DFT results

With r²SCAN ΔSCF, we obtain for a Zn atom (neighbours O at 2.01, 2.08 and 2.11 Å; H at 1.70 Å; nearest metal Ga at 2.97 Å; 1.7 Å from the defect) at interstitial H (charge -1; as H on metal; nearest metals Zn at 1.7 Å, Zn at 1.7 Å, Zn at 2.9 Å, Ga at 3.0 Å and Zn at 3.3 Å) in In-Ga-Zn oxide (amorphous, 1:3:6 metal atomic ratio) (remark: not checked against measurements; a learned potential made the glass; usually not the lowest form at this charge; includes a lasting rearrangement of the glass; without the cell's charged background, about 0.2 eV higher per unit of positive charge) a core-level Zn 2p binding-energy shift (relative to its element's mean in the defect-free film) of 0.68 eV.
Calculations on a Zn atom (neighbours O at 1.86, 1.87 and 2.04 Å; nearest metal Zn at 3.18 Å; 3.69 Å from the defect) at interstitial H (charge +1; as a hydroxyl; nearest metals Zn at 2.4 Å, Zn at 2.4 Å, In at 2.7 Å, In at 2.7 Å and In at 2.7 Å) in reduced-density amorphous InGaZnO4 (ρ = 5.24 g cm⁻³) with LAK ΔSCF on r²SCAN geometries (remark: not checked against measurements; a learned potential made the glass; without the cell's charged background, about 0.2 eV higher per unit of positive charge) yield a core-level Zn 2p binding-energy shift (relative to its element's mean in the defect-free film) of 0.31 eV.
Calculations on a Zn atom (with a share of the trapped electrons; neighbours O at 1.94 and 2.01 Å; nearest metal Zn at 2.50 Å; 3.21 Å from the defect) at an O vacancy holding one H (charge -1; as H on metal; the missing O was bonded to 1 Ga and 2 Zn; nearest metals Ga at 1.8 Å, Zn at 2.0 Å, Zn at 2.6 Å, Zn at 3.2 Å and Zn at 3.7 Å) in In-Ga-Zn oxide (amorphous, 1:1:2 metal atomic ratio) with LAK ΔSCF on r²SCAN geometries (remark: not checked against measurements; a learned potential made the glass; it may ionize in a larger cell; metals trap two of the electrons, and in HSE06 such forms are almost never as stable as charge +1; includes a lasting rearrangement of the glass; without the cell's charged background, about 0.2 eV higher per unit of positive charge) yield a core-level Zn 2p binding-energy shift (relative to its element's mean in the defect-free film) of -0.07 eV.
Calculations on a Zn atom (with a share of the trapped electrons; neighbours O at 1.93 and 2.04 Å; nearest metal Zn at 2.48 Å; 2.03 Å from the defect) at an O vacancy holding one H (charge -1; as H on metal; the missing O was bonded to 1 In and 3 Zn; nearest metals Zn at 1.9 Å, Zn at 2.0 Å, Zn at 2.1 Å, In at 2.1 Å and Zn at 3.0 Å) in non-crystalline In-Zn oxide of metal composition In:Zn = 1:3 with r²SCAN ΔSCF (remark: not checked against measurements; a learned potential made the glass; it may ionize in a larger cell; metals trap two of the electrons, and in HSE06 such forms are almost never as stable as charge +1; without the cell's charged background, about 0.2 eV higher per unit of positive charge) yield a core-level Zn 2p binding-energy shift (relative to its element's mean in the defect-free film) of 0.44 eV.
With HSE06 ΔSCF on r²SCAN geometries, we obtain for a Cd substitutional on Zn in zinc monoxide (charge 0, atom: Zn with 4 O at 1.97 to 1.99 Å, 5.2 Å from the defect) (remark: such values missed their lab check, which had only other elements) a core-level Zn 2p binding-energy shift (relative to the perfect crystal) of 0.06 eV.
Calculations on a Zn atom (neighbours O at 1.96, 2.01, 2.09, 2.12 and 2.16 Å; nearest metal Zn at 2.92 Å) in amorphous In-Ga-Zn oxide (In:Ga:Zn = 4:2:3) (defect-free, quenched sample 4) with HSE06 ΔSCF on r²SCAN geometries (remark: not checked against measurements; a learned potential made the glass) yield a core-level Zn 2p binding-energy shift (relative to its element's mean in the defect-free film) of -0.23 eV.